{"formula": "Ga₂PtRhTi₂", "sg": "P-6m2", "case": "+1.6% (0001) biaxial strain", "xc": "SevenNet-l3i5 (machine-learned potential)", "lowest Γ-point phonon frequency excluding acoustic modes (imaginary reported as negative) [cm-1]": 36.53}
{"formula": "CuNiSb₂", "sg": "P-3m1", "case": "+1% (11-20) biaxial strain", "xc": "r2SCAN meta-GGA", "lowest Γ-point phonon frequency excluding acoustic modes (imaginary reported as negative) [cm-1]": 106.4}
{"formula": "InLiMg₂S₄", "sg": "I-42m", "xc": "r2SCAN meta-GGA", "lowest Γ-point phonon frequency excluding acoustic modes (imaginary reported as negative) [cm-1]": 108.1, "mean electronic dielectric constant ε_∞": 4.156, "direction-averaged n(0)": 2.039, "birefringence Δn (n_e − n_o)": 0.028}
{"formula": "AlInP₂", "sg": "P-4m2", "case": "pressurized to 0.5 GPa", "xc": "DFT (PBEsol)", "lowest Γ-point phonon frequency excluding acoustic modes (imaginary reported as negative) [cm-1]": 59.10}
{"formula": "AlCa₃Ga₂NbO₁₄Si₂", "sg": "C2", "case": "[100] axis strained by +1%, remaining dimensions unchanged", "xc": "DFT (PBEsol)", "lowest Γ-point phonon frequency excluding acoustic modes (imaginary reported as negative) [cm-1]": 51.49, "mean electronic dielectric constant ε_∞": 3.558, "direction-averaged n(0)": 1.886}
{"formula": "Mo₂N (dimolybdenum nitride)", "sg": "P-31m", "xc": "r2SCAN meta-GGA", "lowest Γ-point phonon frequency excluding acoustic modes (imaginary reported as negative) [cm-1]": 136.6}
{"formula": "NiTa₂", "sg": "P4/nmm", "xc": "r2SCAN meta-GGA", "lowest Γ-point phonon frequency excluding acoustic modes (imaginary reported as negative) [cm-1]": 76.67}
{"formula": "GeLaNiZn", "sg": "R3m", "xc": "DFT (PBEsol)", "lowest Γ-point phonon frequency excluding acoustic modes (imaginary reported as negative) [cm-1]": 93.86, "ρ_ph(300 K) in the ab plane [μΩ·cm]": 40.75, "phonon contribution to the c-axis resistivity at 300 K [μΩ·cm]": 90.29, "EPC constant λ": 0.772, "mean free path l_e of conduction electrons at 300 K [nm]": 3.590}